Simulation summary

| Crystal | Symmetry | System | Method | Remark | Result |
|---|---|---|---|---|---|
| zincite (ZnO) | - | S-for-O substitution neighboring a Cu-for-Zn substitution, charge +1, spin 1, about Cs symmetry, nucleus: Cu with 3 O at 1.88 to 1.90 Å and 1 S at 2.24 Å, part of the defect and with the most spin | hybrid DFT (HSE06) | not checked against measurements | quadrupole coupling eQVzz/h of ⁶³Cu -28.4 MHz; field-gradient asymmetry η 0.43 |
| c-BN | - | Cu-for-B substitution, charge +1, spin 3/2, about Td symmetry, nucleus: Cu with 4 N at 1.80 Å, part of the defect and with the most spin | DD-PBE0 on HSE06 geometries | not checked against measurements | quadrupole coupling eQVzz/h of ⁶³Cu 0.00 MHz |
| monoclinic HfO2 | P21/c | Mg on Hf's site next to interstitial Cu, charge +2, spin 1/2, about C1 symmetry, nucleus: Cu with 4 O at 1.81 to 1.84 Å, 1 Mg at 2.49 Å and 1 Hf at 2.65 Å, part of the defect, 3.57 Å from the atom with the most spin | DD-PBE0 on HSE06 geometries | not checked against measurements | quadrupole coupling eQVzz/h of ⁶³Cu 72.6 MHz |
| low quartz (SiO2) | - | Cu interstitial neighboring a Ga-for-Si substitution, charge +1, spin 1/2, about C1 symmetry, nucleus: Cu with 4 O at 1.85 to 2.37 Å, part of the defect and with the most spin | r²SCAN on HSE06 geometries | not checked against measurements | quadrupole coupling eQVzz/h of ⁶³Cu 61.3 MHz |